Compound & Symmetry & Functional & Remark & Result \\
\hline
orthorhombic ScHf$_{4}$Zr$_{3}$ & Pmm2 & DFT-r2SCAN & - & elastic stiffness C44 53.7 GPa; elastic stiffness C55 39.8 GPa; elastic stiffness C66 60.5 GPa \\
tetragonal In$_{2}$GaAs$_{3}$ & I$\bar{4}$m2 & r2SCAN+rVV10 & - & elastic stiffness C11 114 GPa; elastic stiffness C12 27.0 GPa; elastic stiffness C13 49.6 GPa; elastic stiffness C33 95.1 GPa; elastic stiffness C44 43.0 GPa; elastic stiffness C66 22.0 GPa \\
monoclinic Ca$_{6}$AsP$_{2}$I$_{3}$ & C2/m & r2SCAN+rVV10 & - & elastic stiffness C44 21.8 GPa; elastic stiffness C55 21.8 GPa; elastic stiffness C66 28.8 GPa; elastic stiffness C15 -3.6 GPa; elastic stiffness C25 3.6 GPa; elastic stiffness C35 0.0 GPa \\
orthorhombic Nb$_{2}$O(PO$_{4}$)$_{2}$ & Cmce & DFT-r2SCAN & - & elastic stiffness C44 66.4 GPa; elastic stiffness C55 67.8 GPa; elastic stiffness C66 37.3 GPa \\
Na2AgAs & Cmcm & DFT-r2SCAN & - & elastic stiffness C44 30.5 GPa; elastic stiffness C55 10.0 GPa; elastic stiffness C66 12.0 GPa \\
Y2O2(CN2) & P63/mmc & DFT-r2SCAN & - & elastic stiffness C11 193 GPa; elastic stiffness C12 92.4 GPa; elastic stiffness C13 88.3 GPa; elastic stiffness C33 248 GPa; elastic stiffness C44 8.8 GPa \\
orthorhombic Pt$_{2}$InSn & Pmmn & DFT-r2SCAN & - & elastic stiffness C44 63.8 GPa; elastic stiffness C55 17.7 GPa; elastic stiffness C66 64.3 GPa \\
orthorhombic ZnPt$_{3}$O$_{6}$ & Cmmm & DFT-r2SCAN & - & elastic stiffness C44 18.0 GPa; elastic stiffness C55 70.6 GPa; elastic stiffness C66 126 GPa \\
monoclinic MgMn$_{2}$Si$_{4}$O$_{12}$ & C2 & r2SCAN+U & - & elastic stiffness C44 71.5 GPa; elastic stiffness C55 70.6 GPa; elastic stiffness C66 77.0 GPa; elastic stiffness C15 13.1 GPa; elastic stiffness C25 4.9 GPa; elastic stiffness C35 -3.4 GPa \\
tetragonal ZnGa$_{14}$Al & P4/mmm & DFT-r2SCAN & elastically unstable & elastic stiffness C11 64.0 GPa; elastic stiffness C12 59.2 GPa; elastic stiffness C13 54.0 GPa; elastic stiffness C33 63.3 GPa; elastic stiffness C44 -4.1 GPa; elastic stiffness C66 16.2 GPa \\
monoclinic LaWON$_{2}$ & P2$_{1}$/c & DFT-r2SCAN & - & elastic stiffness C11 347 GPa; elastic stiffness C12 183 GPa; elastic stiffness C13 155 GPa; elastic stiffness C22 409 GPa; elastic stiffness C23 143 GPa; elastic stiffness C33 335 GPa \\
Ba2PtSn6 & P-3m1 & DFT-r2SCAN & - & elastic stiffness C11 48.8 GPa; elastic stiffness C12 13.4 GPa; elastic stiffness C13 25.5 GPa; elastic stiffness C33 92.9 GPa; elastic stiffness C44 25.3 GPa; elastic stiffness C14 0.0 GPa \\
Rh$_{2}$NdB$_{2}$C & No. 139 & DFT-r2SCAN & - & elastic stiffness C11 284 GPa; elastic stiffness C12 186 GPa; elastic stiffness C13 152 GPa; elastic stiffness C33 312 GPa; elastic stiffness C44 42.3 GPa; elastic stiffness C66 148 GPa \\
ZnNiSi2O6 & C2/c & r2SCAN+U & - & elastic stiffness C44 79.1 GPa; elastic stiffness C55 49.2 GPa; elastic stiffness C66 62.9 GPa; elastic stiffness C15 25.5 GPa; elastic stiffness C25 26.0 GPa; elastic stiffness C35 31.1 GPa \\
triclinic AgSO$_{4}$ & P$\bar{1}$ & DFT-r2SCAN & - & elastic stiffness C24 -6.8 GPa; elastic stiffness C25 -10.1 GPa; elastic stiffness C26 14.0 GPa; elastic stiffness C34 -24.1 GPa; elastic stiffness C35 -5.3 GPa; elastic stiffness C36 9.2 GPa \\
tetragonal PdAlCr$_{4}$S$_{8}$ & I$\bar{4}$m2 & DFT-r2SCAN & - & elastic stiffness C11 164 GPa; elastic stiffness C12 72.1 GPa; elastic stiffness C13 68.8 GPa; elastic stiffness C33 128 GPa; elastic stiffness C44 41.4 GPa; elastic stiffness C66 43.6 GPa \\